{"formula": "PtVO4", "sg": "I41md, No. 109", "case": "temperature: 300, mass of: Pt, mass: 51.0", "xc": "Boltzmann equation in r²SCAN+U, with Pt's mass set to 51", "remark": "without scattering by spins", "b-axis κL at room temperature (r2SCAN+U, phonon BTE, one element's mass altered) [W/mK]": 20.83, "lattice thermal conductivity along the c axis at room temperature (BTE, r2SCAN+U, one element's mass altered) [W/mK]": 32.97}
{"formula": "Na3Co3MnO8", "sg": "R-3m, No. 166", "case": "temperature: 300, mass of: Na, mass: 87.0", "xc": "Boltzmann equation in r²SCAN+U, with Na's mass set to 87", "remark": "without scattering by spins", "b-axis κL at room temperature (r2SCAN+U, phonon BTE, one element's mass altered) [W/mK]": 16.63, "lattice thermal conductivity along the c axis at room temperature (BTE, r2SCAN+U, one element's mass altered) [W/mK]": 4.21}
{"formula": "Rb2NaCuF6", "sg": "Fm-3m, No. 225", "case": "temperature: 300, mass of: Rb, mass: 39.1", "xc": "Boltzmann equation in r²SCAN+U, with Rb's mass set to 39.1", "remark": "without scattering by spins", "b-axis κL at room temperature (r2SCAN+U, phonon BTE, one element's mass altered) [W/mK]": 2.48, "lattice thermal conductivity along the c axis at room temperature (BTE, r2SCAN+U, one element's mass altered) [W/mK]": 2.48}
{"formula": "Bi2MgMnO6", "sg": "R3, No. 146", "case": "temperature: 300, grain: 50, mass of: Bi, mass: 138.9", "xc": "Boltzmann equation in r²SCAN+U, with Bi's mass set to 138.9", "remark": "without scattering by spins", "b-axis κL at room temperature (r2SCAN+U, phonon BTE, one element's mass altered) [W/mK]": 3.93, "lattice thermal conductivity along the c axis at room temperature (BTE, r2SCAN+U, one element's mass altered) [W/mK]": 4.06, "directionally averaged κL (300 K, 50 nm grains, r²SCAN+U phonon BTE, one element's mass modified) [W/mK]": 2.16}
{"formula": "BaCr2O4", "sg": "Pmmn, No. 59", "case": "temperature: 300, mass of: Ba, mass: 40.0", "xc": "Boltzmann equation in r²SCAN+U, with Ba's mass set to 40", "remark": "without scattering by spins", "b-axis κL at room temperature (r2SCAN+U, phonon BTE, one element's mass altered) [W/mK]": 8.89, "lattice thermal conductivity along the c axis at room temperature (BTE, r2SCAN+U, one element's mass altered) [W/mK]": 23.31}
{"formula": "MgMo2O4", "sg": "Fd-3m, No. 227", "case": "temperature: 300, mass of: Mg, mass: 91.2", "xc": "Boltzmann equation in r²SCAN+U, with Mg's mass set to 91.2", "remark": "without scattering by spins", "b-axis κL at room temperature (r2SCAN+U, phonon BTE, one element's mass altered) [W/mK]": 16.49, "lattice thermal conductivity along the c axis at room temperature (BTE, r2SCAN+U, one element's mass altered) [W/mK]": 18.34}
{"formula": "PbVO3", "sg": "P4mm, No. 99", "case": "temperature: 300, mass of: Pb, mass: 51.0", "xc": "Boltzmann equation in r²SCAN+U, with Pb's mass set to 51", "remark": "without scattering by spins", "b-axis κL at room temperature (r2SCAN+U, phonon BTE, one element's mass altered) [W/mK]": 15.18, "lattice thermal conductivity along the c axis at room temperature (BTE, r2SCAN+U, one element's mass altered) [W/mK]": 7.04}
{"formula": "CuMg2V2O8", "sg": "P21/c, No. 14", "case": "temperature: 300, mass of: Mg, mass: 63.5", "xc": "Boltzmann equation in r²SCAN+U, with Mg's mass set to 63.5", "remark": "without scattering by spins", "b-axis κL at room temperature (r2SCAN+U, phonon BTE, one element's mass altered) [W/mK]": 6.63, "lattice thermal conductivity along the c axis at room temperature (BTE, r2SCAN+U, one element's mass altered) [W/mK]": 5.65}
{"formula": "Cu3Mg(OH)6Cl2", "sg": "R-3m", "case": "temperature: 300, grain: 50, mass of: Cl, mass: 137.3", "xc": "Boltzmann equation in r²SCAN+U, with Cl's mass set to 137.3", "remark": "without scattering by spins", "b-axis κL at room temperature (r2SCAN+U, phonon BTE, one element's mass altered) [W/mK]": 3.66, "lattice thermal conductivity along the c axis at room temperature (BTE, r2SCAN+U, one element's mass altered) [W/mK]": 5.49, "directionally averaged κL (300 K, 50 nm grains, r²SCAN+U phonon BTE, one element's mass modified) [W/mK]": 2.85}
{"formula": "spinel Ni2GeO4", "case": "temperature: 300, mass of: Ge, mass: 28.1", "xc": "Boltzmann equation in r²SCAN+U, with Ge's mass set to 28.1", "remark": "without scattering by spins", "b-axis κL at room temperature (r2SCAN+U, phonon BTE, one element's mass altered) [W/mK]": 33.36, "lattice thermal conductivity along the c axis at room temperature (BTE, r2SCAN+U, one element's mass altered) [W/mK]": 33.36}
{"formula": "FeSbO4", "sg": "I41md, No. 109", "case": "temperature: 300, mass of: Sb, mass: 192.2", "xc": "Boltzmann equation in r²SCAN+U, with Sb's mass set to 192.2", "remark": "without scattering by spins", "b-axis κL at room temperature (r2SCAN+U, phonon BTE, one element's mass altered) [W/mK]": 19.48, "lattice thermal conductivity along the c axis at room temperature (BTE, r2SCAN+U, one element's mass altered) [W/mK]": 22.23}
{"formula": "MnTiO3", "sg": "R3c, No. 161", "case": "temperature: 300, mass of: Mn, mass: 24.0", "xc": "Boltzmann equation in r²SCAN+U, with Mn's mass set to 24", "remark": "without scattering by spins", "b-axis κL at room temperature (r2SCAN+U, phonon BTE, one element's mass altered) [W/mK]": 8.90, "lattice thermal conductivity along the c axis at room temperature (BTE, r2SCAN+U, one element's mass altered) [W/mK]": 8.27}
{"formula": "Lu2NiMnO6", "sg": "P21/c, No. 14", "case": "temperature: 300, mass of: O, mass: 4.0", "xc": "Boltzmann equation in r²SCAN+U, with O's mass set to 4", "remark": "without scattering by spins", "b-axis κL at room temperature (r2SCAN+U, phonon BTE, one element's mass altered) [W/mK]": 12.73, "lattice thermal conductivity along the c axis at room temperature (BTE, r2SCAN+U, one element's mass altered) [W/mK]": 10.46}
{"formula": "ErCrTeO6", "sg": "P-31c", "case": "temperature: 300, mass of: Er, mass: 45.0", "xc": "Boltzmann equation in r²SCAN+U, with Er's mass set to 45", "remark": "without scattering by spins", "b-axis κL at room temperature (r2SCAN+U, phonon BTE, one element's mass altered) [W/mK]": 16.07, "lattice thermal conductivity along the c axis at room temperature (BTE, r2SCAN+U, one element's mass altered) [W/mK]": 10.34}
{"formula": "BaMn2O(AsO4)2", "sg": "C2", "case": "temperature: 300, mass of: As, mass: 31.0", "xc": "Boltzmann equation in r²SCAN+U, with As's mass set to 31", "remark": "without scattering by spins", "b-axis κL at room temperature (r2SCAN+U, phonon BTE, one element's mass altered) [W/mK]": 2.55, "lattice thermal conductivity along the c axis at room temperature (BTE, r2SCAN+U, one element's mass altered) [W/mK]": 2.01}
{"formula": "Mg2VO3", "sg": "P-3m1, No. 164", "case": "temperature: 300, mass of: V, mass: 24.3", "xc": "Boltzmann equation in r²SCAN+U, with V's mass set to 24.3", "remark": "without scattering by spins", "b-axis κL at room temperature (r2SCAN+U, phonon BTE, one element's mass altered) [W/mK]": 41.55, "lattice thermal conductivity along the c axis at room temperature (BTE, r2SCAN+U, one element's mass altered) [W/mK]": 43.79}
{"formula": "ZrV2O4", "sg": "Cmmm, No. 65", "case": "temperature: 300, mass of: Zr, mass: 47.9", "xc": "Boltzmann equation in r²SCAN+U, with Zr's mass set to 47.9", "remark": "without scattering by spins", "b-axis κL at room temperature (r2SCAN+U, phonon BTE, one element's mass altered) [W/mK]": 12.17, "lattice thermal conductivity along the c axis at room temperature (BTE, r2SCAN+U, one element's mass altered) [W/mK]": 28.84}
{"formula": "Ba2Cu(AsO4)2", "sg": "C2/m", "case": "temperature: 300, mass of: Ba, mass: 87.6", "xc": "Boltzmann equation in r²SCAN+U, with Ba's mass set to 87.6", "remark": "without scattering by spins", "b-axis κL at room temperature (r2SCAN+U, phonon BTE, one element's mass altered) [W/mK]": 2.75, "lattice thermal conductivity along the c axis at room temperature (BTE, r2SCAN+U, one element's mass altered) [W/mK]": 2.06}
{"formula": "MgNiP4O12", "sg": "C2/c, No. 15", "case": "temperature: 300, mass of: Mg, mass: 58.7", "xc": "Boltzmann equation in r²SCAN+U, with Mg's mass set to 58.7", "remark": "without scattering by spins", "b-axis κL at room temperature (r2SCAN+U, phonon BTE, one element's mass altered) [W/mK]": 2.69, "lattice thermal conductivity along the c axis at room temperature (BTE, r2SCAN+U, one element's mass altered) [W/mK]": 2.51}
{"formula": "BaV3O8", "sg": "P21/m", "case": "temperature: 300, grain: 50, mass of: Ba, mass: 20.0", "xc": "Boltzmann equation in r²SCAN+U, with Ba's mass set to 20", "remark": "without scattering by spins", "b-axis κL at room temperature (r2SCAN+U, phonon BTE, one element's mass altered) [W/mK]": 2.23, "lattice thermal conductivity along the c axis at room temperature (BTE, r2SCAN+U, one element's mass altered) [W/mK]": 1.01, "directionally averaged κL (300 K, 50 nm grains, r²SCAN+U phonon BTE, one element's mass modified) [W/mK]": 1.47}
{"formula": "LaMoO3", "sg": "Pnma, No. 62", "case": "temperature: 300, grain: 20, mass of: La, mass: 88.9", "xc": "Boltzmann equation in r²SCAN+U+rVV10, with La's mass set to 88.9", "remark": "without scattering by spins", "b-axis κL at room temperature (r2SCAN+U, phonon BTE, one element's mass altered) [W/mK]": 5.51, "lattice thermal conductivity along the c axis at room temperature (BTE, r2SCAN+U, one element's mass altered) [W/mK]": 5.96, "directionally averaged κL (300 K, 20 nm grains, r²SCAN+U phonon BTE, one element's mass modified) [W/mK]": 2.81}
{"formula": "ScWO4", "sg": "Cmmm", "case": "temperature: 300, mass of: W, mass: 98.0", "xc": "Boltzmann equation in r²SCAN+U, with W's mass set to 98", "remark": "without scattering by spins", "b-axis κL at room temperature (r2SCAN+U, phonon BTE, one element's mass altered) [W/mK]": 15.23, "lattice thermal conductivity along the c axis at room temperature (BTE, r2SCAN+U, one element's mass altered) [W/mK]": 31.82}
{"formula": "ZnV4(PO4)6", "sg": "P-1", "case": "temperature: 300, mass of: Zn, mass: 7.0", "xc": "Boltzmann equation in r²SCAN+U, with Zn's mass set to 7", "remark": "without scattering by spins", "b-axis κL at room temperature (r2SCAN+U, phonon BTE, one element's mass altered) [W/mK]": 1.60, "lattice thermal conductivity along the c axis at room temperature (BTE, r2SCAN+U, one element's mass altered) [W/mK]": 1.72}
{"formula": "MgCr2O4", "sg": "Fd-3m, No. 227", "case": "temperature: 300, mass of: O, mass: 52.0", "xc": "Boltzmann equation in r²SCAN+U, with O's mass set to 52", "remark": "without scattering by spins", "b-axis κL at room temperature (r2SCAN+U, phonon BTE, one element's mass altered) [W/mK]": 39.72, "lattice thermal conductivity along the c axis at room temperature (BTE, r2SCAN+U, one element's mass altered) [W/mK]": 39.72}